Computed values

DFT (PBEsol) gives vacancy-compensated Pr-doped Pca2₁ ZrO2, Pr on 12.5% of cation sites and vacancies on 3.12% of O sites (fully relaxed Zr28Pr4O62 supercell, one special quasi-random structure) (remark: not checked against measurements; the polar phase is strongly distorted) a lattice constant a of 5.245 Å, a lattice constant b of 5.122 Å and a lattice constant c of 5.167 Å. transition-state theory with Eckart tunneling on ωB97M-V//ωB97X-D3(BJ) predicts that the gas-phase reaction Ta(CH3)2(NH2)Cl2 + NH3 → Ta(CH3)(NH2)2Cl2 + CH4 (remark: this method missed its lab check on rates) has a log10 of the rate constant in cm³ molecule⁻¹ s⁻¹ (100 °C, high-pressure limit) of -21.8, a log10 of the rate constant in cm³ molecule⁻¹ s⁻¹ (200 °C, high-pressure limit) of -20.3, a log10 of the rate constant in cm³ molecule⁻¹ s⁻¹ (300 °C, high-pressure limit) of -19.2 and a log10 of the rate constant in cm³ molecule⁻¹ s⁻¹ (400 °C, high-pressure limit) of -18.3. LAK on r2SCAN geometries gives an O atom (neighbours Ga at 1.84 Å (which has 4 O), Zn at 2.00 Å (4 O), Zn at 2.05 Å (4 O), In at 2.37 Å (4 O); 2.57 Å from the defect) at an O vacancy with one H 3.0 Å away (charge -1; as H on metal; the missing O was bonded to 1 In and 2 Zn; the metals nearest to the vacant site are In at 1.5 Å, Zn at 1.7 Å, Zn at 2.6 Å, Ga at 3.1 Å and Zn at 3.1 Å) in amorphous phase of In-Ga-Zn-O with 1:1:4 cation stoichiometry (remark: such values missed their lab check; a learned potential made the glass; metals trap two of the electrons, and in HSE06 such forms are almost never as stable as charge +1) a quadrupole coupling C_Q of ¹⁷O of -2.85 MHz and a field-gradient asymmetry η of 0.60. HSE06 on r2SCAN geometries predicts that an O atom (bonded to 1 Ga and 2 Zn; 3.28 Å from the defect) at interstitial H (charge +1; as a hydroxyl; nearest metals Ga at 2.3 Å, Zn at 2.4 Å, Zn at 2.4 Å, Ga at 2.7 Å and Zn at 2.7 Å) in amorphous phase of In-Ga-Zn-O with 1:3:2 cation stoichiometry (remark: such values missed their lab check; a learned potential made the glass) has a quadrupole coupling C_Q of ¹⁷O of 5.61 MHz. r2SCAN on r2SCAN+rVV10 geometries gives a surface O atom (bonded to 3 Ru, and to W of the adsorbate; level with the adsorbate-free surface's top heavy atom) beside intact adsorbed WOCl4 on Ru(0001) with one hcp-bound O atom per four top-layer Ru atoms (2×2 periodicity) (surface coverage 0.99 nm⁻²) (remark: at best metastable, as a reacted form is lower) a Bader charge of O (ground state) of -1.00 e and a Bader charge of O (with the core hole, counting its charge) of -0.71 e. DFT (PBEsol) predicts that the band of the symmetric As-H stretch of AsH2 bonded to Si (one mode per cell) at the reacting site after the step AsH3(g) → AsH2* + H* (at the two atoms of one dimer (bare Si and bare Si)) on 2×1 reconstruction of clean Si0.25Ge0.75(001) (2.5 nm² supercell) (remark: the product may have lower forms) has a mean length of the stretching bonds of 1.536 Å. HSE06 on r2SCAN geometries predicts that an O atom (neighbours Ga at 1.81 Å (which has 4 O), Ga at 1.85 Å (5 O), Zn at 1.95 Å (4 O); 3.09 Å from the defect) at an O vacancy holding one H (charge 0; as H on metal; the missing O was bonded to 2 Ga and 2 Zn; nearest metals Zn at 1.8 Å, Ga at 1.9 Å, Ga at 2.0 Å, Zn at 2.2 Å and Ga at 3.3 Å) in amorphous Ga-Zn oxide (Ga:Zn = 5:1) (remark: not checked against measurements; a learned potential made the glass; it may ionize in a larger cell; this form is never the stable one in HSE06) has an isotropic ¹⁷O hyperfine coupling of -64.6 MHz, a principal ¹⁷O hyperfine value (smallest in size) of -54.1 MHz, a principal ¹⁷O hyperfine value (middle in size) of -54.7 MHz and a principal ¹⁷O hyperfine value (largest in size) of -85.1 MHz. r2SCAN+rVV10 gives Si/Ce co-substituted Pca2₁ Hf0.5Zr0.5O2 (Si on 3.12% of cation sites, Ce on 3.12% of cation sites) (fully relaxed, one Hf15Zr15SiCeO64 SQS, lowest unconstrained polarization switching pathway found for 32 f.u.) (remark: not checked against measurements) a switching barrier of 16.4 meV per formula unit. HSE06 on r2SCAN+rVV10 geometries predicts that Al/Mo co-doped orthorhombic Pbcn HfO2 with 6.25% Al and 3.12% Mo on the cation sites (fully relaxed Hf29Al2MoO64 supercell, one special quasi-random structure) (remark: not checked against measurements) has a highest filled level relative to the polar Pca21 phase's (aligned at the anions) of -0.28 eV and a lowest empty level relative to the polar Pca21 phase's (aligned at the anions) of 0.00 eV. rev-vdW-DF2 predicts that the band of the antisymmetric N-C stretch of CH3 bonded to N (mixed with the rock of CH3 bonded to N; one mode per cell) at the reacting site after the step SiMe3(NMe2) → SiMe3* + NMe2* on (2×1)-O on W(110), 0.5 ML, threefold hollow adsorption (1.1 nm² supercell) (remark: the product may have lower forms) has a mean length of the stretching bonds of 1.473 Å. rev-vdW-DF2 gives the reaction ZrF4* + Al* → ZrF3* + AlF* on Al-terminated D023-ZrAl3(110) (remark: this method puts whole depositions too far uphill) a reaction energy (each species adsorbed separately) of 1.01 eV. r2SCAN meta-GGA predicts that substitutional Y on the Ca site paired with a F vacancy in alpha-calcium difluoride (lowest formation energy configuration for each q) (remark: the supercell may bias an open shell's anisotropy; not checked against measurements) has a slope of the formation energy with tensile biaxial strain in the (001) plane (charge +1, Fermi level at the valence band top) of -6 meV/% and a slope of the formation energy with tensile strain under uniaxial stress along [110] (charge +1, Fermi level at the valence band top) of -2 meV/%. r2SCAN meta-GGA gives Al on Mg's site next to B on Mg's site in MgO (Fm-3m) (charge +1, Cs symmetry, atom: the defect's Al, with 6 O as neighbours) a single-atom (Einstein) wavenumber (stiffest axis, with all other atoms held) of 419 cm-1, a single-atom (Einstein) wavenumber (middle axis, with all other atoms held) of 410 cm-1 and a single-atom (Einstein) wavenumber (softest axis, with all other atoms held) of 368 cm-1. r2SCAN+rVV10 + transition-state theory with a kT/h prefactor predicts that an O vacancy near the interface of SiO2 on Si0.75Ge0.25(001) strained to Si (2.0 Å into the amorphous SiO2 from interface 1, total charge 0, reaction: Si-Si + HCl → Si-Cl + H-Si) (remark: one path at one site in one model; may include a change elsewhere in the stack; not checked against measurements) has a log10 of the zero-point-corrected forward rate per second (at 125 °C) of 2.2, a log10 of the zero-point-corrected forward rate per second (at 400 °C) of 6.8, a log10 of the zero-point-corrected reverse rate per second (at 125 °C) of -13.8 and a log10 of the zero-point-corrected reverse rate per second (at 400 °C) of -2.7. DD-PBE0 on HSE06 geometries gives interstitial Ta in α-Al2O3 (R-3c) (charge +2, spin 1/2, about Ci symmetry, nucleus: Al with 6 O at 1.80 to 2.00 Å, 2.91 Å from the atom with the most spin, mean of 2 alike) (remark: this charge is never the stable one; the isotropic part lacks core polarization) an isotropic ²⁷Al hyperfine coupling a of 11.5 MHz and an axial ²⁷Al hyperfine coupling b (A∥ = a + 2b) of 0.68 MHz. r2SCAN on r2SCAN+rVV10 geometries predicts that a surface Hf atom (bonded to 4 F and 4 O; 2.2 Å below the adsorbate-free surface's top heavy atom) beside intact adsorbed CF3COOH on fluorinated monoclinic HfO2(-111) with a surface F density of 18.3 × 10¹⁴ cm⁻² (surface coverage 0.76 nm⁻²) (remark: the surface is metastable, as it has a lower form; a bond of the surface opens) has a Bader charge of Hf (ground state) of 2.73 e and a Bader charge of Hf (with the core hole, counting its charge) of 2.93 e. G0W0@ωB97X-D3(BJ)//ωB97X-D3(BJ) gives gaseous SiEt(OMe)3 (name: ethyltrimethoxysilane) a binding energy of occupied level 7 (counted from the highest, with levels of like energy grouped) of 13.1 eV, a binding energy of occupied level 8 (counted from the highest, with levels of like energy grouped) of 14.5 eV, a binding energy of occupied level 9 (counted from the highest, with levels of like energy grouped) of 15.0 eV, a binding energy of occupied level 10 (counted from the highest, with levels of like energy grouped) of 15.3 eV, a binding energy of occupied level 11 (counted from the highest, with levels of like energy grouped) of 15.6 eV and a binding energy of occupied level 12 (counted from the highest, with levels of like energy grouped) of 15.9 eV. r2SCAN+rVV10 gives tetragonal P42/nmc ZrO2 with Ca substituting 6.25% of the cation sites and charge-compensating vacancies on 3.12% of the O sites (coherent with the (001) plane of the polar phase at +2% biaxial strain, in its own most stable orientation, one SQS supercell (Zr30Ca2O62)) (remark: not checked against measurements; the tetragonal cell is distorted, and is tetragonal only on average) a mean optical permittivity of 4.93. r2SCAN on HSE06 geometries gives substitutional F on the O site paired with an O vacancy in zircon-type hafnium(IV) silicate (charge state -2, total spin 1/2, point group approx. Cs) a net spin on all the F atoms of 0.00 electrons, a net spin on all the Hf atoms of 0.47 electrons, a net spin on all the O atoms of 0.28 electrons and a net spin on all the Si atoms of 0.25 electrons. r2SCAN meta-GGA gives a T4-type C adatom (directly above a second-layer C) with a dangling bond backed by three Si, near nitrided SiO2 on the polar faces of 4H-SiC (0.5 Å into the amorphous SiO2 from interface 1, the Si face, (0001), of 4H-SiC against nitrided SiO2, total charge -1, reaction: C-H + H in a bond of the channel → bare C + H2) (remark: one path at one site in one model; the bonds that change differ from those named; a lower spin state wasn't relaxed; the same calculation in HSE06 missed its lab check) an energy of the initial state relative to the neutral dangling bond alone, H2 in the gas and an electron at the conduction edge of 4H-SiC of -3.70 eV, an energy of the transition state relative to the neutral dangling bond alone, H2 in the gas and an electron at the conduction edge of 4H-SiC of 0.65 eV and an energy of the final state relative to the neutral dangling bond alone, H2 in the gas and an electron at the conduction edge of 4H-SiC of -0.28 eV. PBEsol on HSE06 geometries gives In on Si's site with added H (charge 0; 3.2 Å into the Si from the interface; nearest its centre are H at 1.0 Å, In at 1.0 Å and Si at 2.3 Å) in a stack of SiO2/Si(001) interface (remark: atoms' shifts narrowly missed their lab check; one small model of the interface) an initial-state Si 2p binding-energy shift caused by the defect (one atom 3.6 Å from the defect's centre) of 0.16 eV, an initial-state Si 2p binding-energy shift caused by the defect (one atom 3.7 Å from the defect's centre) of 0.07 eV, an initial-state Si 2p binding-energy shift caused by the defect (one atom 3.8 Å from the defect's centre) of 0.10 eV, an initial-state Si 2p binding-energy shift caused by the defect (one atom 3.9 Å from the defect's centre) of 0.12 eV, an initial-state O 1s binding-energy shift caused by the defect (one atom 4.1 Å from the defect's centre) of 0.11 eV and an initial-state Si 2p binding-energy shift caused by the defect (mean over 2 atoms 4.3 Å from the defect's centre) of -0.01 eV. DFT (PBEsol) gives the band of the antisymmetric Hf-O stretch of O bonded to Hf and Si (mixed with the Si-O stretch of O bonded to Hf and Si; one mode per cell) at the reacting site after the step O-H* + O-HfCl3* → (O)2HfCl2* + HCl (earlier: HfCl4 binds at O-H and loses Cl as HCl) on Si(100)-(2×1) with coadsorbed OH and H (one pair per dimer, all OH along one edge of the dimer row) (1.2 nm² supercell) (remark: not checked against measurements; the product may have lower forms; rough, from few k-points) an infrared intensity (per cell, summed over both in-plane directions) of 100 km/mol. r2SCAN meta-GGA predicts that an O atom (bonded to 1 Ga and 2 Zn; 2.56 Å from the defect) at interstitial H (charge -1; as a hydroxyl; nearest metals Ga at 2.3 Å, Ga at 2.5 Å, Ga at 2.5 Å, Zn at 3.0 Å and Zn at 3.5 Å) in amorphous ternary oxide containing gallium and zinc in a mole ratio of 1 to 2 (remark: such values missed their lab check; a learned potential made the glass; metals trap two of the electrons, and in HSE06 such forms are almost never as stable as charge +1) has a quadrupole coupling C_Q of ¹⁷O of 4.59 MHz and a field-gradient asymmetry η of 0.69. DFT-LDA gives bilayer GaSe-type In2SeTe, AbbA BccB stacking, top layer flipped relative to the bottom one so that Se faces Se, top layer Se-In-In-Te from the bottom (site order: bottom to top, uppercase = anion) (remark: not checked against measurements) an interlayer spacing between the facing atomic planes of 2.773 Å, an electrostatic potential step (vacuum above minus below) of 20.6 mV, an interlayer shear mode of rigid layers of 15.4 cm-1, an interlayer breathing mode of rigid layers of 24.2 cm-1 and a mean electrostatic potential at the upper layer's atoms minus the lower's of 16.3 mV. DD-PBE0 on HSE06 geometries gives Pt on C's site in C (Fd-3m) (charge -2, spin 1, about C3v symmetry, nucleus: C with 4 C at 1.54 to 1.56 Å, 2.98 Å from the atom with the most spin, mean of 3 alike) (remark: the ground state is unsure) an isotropic ¹³C hyperfine coupling a of 5.70 MHz, an axial ¹³C hyperfine coupling b (A∥ = a + 2b) of -0.47 MHz and a net spin on the atom (in its Voronoi cell) of 0.017 electrons. r2SCAN+rVV10 on rescaled r2SCAN geometries predicts that a P interstitial in tungsten monocarbide (P-6m2, no. 187) (ground-state site, P source: PH3, by-product: H2) (remark: not checked against measurements; the small cell strains the interstitial, raising its energy) has a solution energy (without zero-point energy) of 5.89 eV and a solution energy (with zero-point energy from r2SCAN) of 5.74 eV. LAK on r2SCAN geometries predicts that an O atom (bonded to 1 In and 2 Ga; 3.11 Å from the defect) at an O vacancy (charge +2; the missing O was bonded to 2 Ga and 1 Zn; nearest metals Ga at 1.4 Å, Zn at 2.2 Å, Ga at 2.5 Å, Zn at 2.7 Å and Zn at 2.8 Å) in amorphous In-Ga-Zn oxide (In:Ga:Zn = 2:1:3) (remark: such values missed their lab check; a learned potential made the glass; includes a lasting rearrangement of the glass) has a quadrupole coupling C_Q of ¹⁷O of 4.24 MHz. r2SCAN meta-GGA gives dissolved Sb in IrSi (Pnma) (rich limits set by the pure elements or spontaneous vacancies, ignoring other compounds) (remark: not checked against measurements) an equilibrium activation energy of diffusion as an interstitial, from its most stable site (Ir-rich) of 5.79 eV and an equilibrium activation energy of diffusion as an interstitial, from its most stable site (Si-rich) of 4.33 eV. PBEsol ΔSCF on r2SCAN+rVV10 geometries predicts that an F atom (in HF, which has no bond to the surface; bonded to H; accepting 2 H bonds from O, donating an H bond to O) of reacted atomic F (turned into HF (with H from the slab, with no bond to the surface)) on α-cristobalite SiO2(101) with 4.9 single silanols per nm² (coverage 0.61 per nm²) (remark: not checked against measurements; other products may be lower; less sure, as electrons probably drifted into a level that the hole pulls down) has a core-level F 1s binding-energy shift (relative to F bonded to H in gaseous HF) of -2.29 eV. r2SCAN+rVV10 predicts that SnS-type Janus monolayer Ge2STe having Ge–S atoms on the top face and Ge–Te atoms on the bottom face (coherent polarization switching at fixed lattice, s = path length over all atoms) (remark: not checked against measurements) has a polar displacement of the metals along the armchair axis at s = 0.4 Å of 0.33 Å, a polar displacement of the metals along the armchair axis at s = 0.84 Å of 0.16 Å, a polar displacement of the metals along the armchair axis at s = 1.26 Å of 0.12 Å, a polar displacement of the metals along the armchair axis at s = 1.66 Å of 0.09 Å, a polar displacement of the metals along the armchair axis at s = 1.93 Å of 0.11 Å and a polar displacement of the metals along the armchair axis at s = 2.3 Å of 0.13 Å. r2SCAN+rVV10 gives Mg adatom on a free-standing 1H-WSe2 monolayer with two neighbouring V_Se2 column vacancies, top and bottom Se missing in each (adsorbed state, 77-atom supercell of the sheet) a highest filled level relative to the vacuum (on the atom's side) of -5.05 eV and a lowest empty level relative to the vacuum (on the atom's side) of -4.25 eV. r2SCAN+rVV10 gives layered hexagonal (held flat) Al0.75Sc0.25N with O on 6.25% of anion sites and compensating vacancies on 2.08% of cation sites (epitaxial constraint: wurtzite-phase (0001), biaxial strain +2%, single quasirandom configuration, Al35Sc12N45O3) an effective coordination number of Al of 4.0, a mean bond length of Al of 1.896 Å, an effective coordination number of Sc of 4.6, a mean bond length of Sc of 2.062 Å, an effective coordination number of N of 4.0 and a mean bond length of N of 1.932 Å.